Simulation summary

Task: estimate the DD-PBE0 on HSE06 geometries result for Pd on Si's site in diamond cubic Si (space group Fd-3m) (charge -1, spin 1/2, about C1 symmetry, nucleus: Si with 4 Si at 2.34 to 2.36 Å, 3.88 Å from the atom with the most spin) (remark: not the lowest state that a search found; the ground state is unsure; rough, as it's sensitive to the k-mesh; the isotropic part lacks core polarization).
Answer: isotropic ²⁹Si hyperfine coupling a -26.5 MHz and axial ²⁹Si hyperfine coupling b (A∥ = a + 2b) -3.60 MHz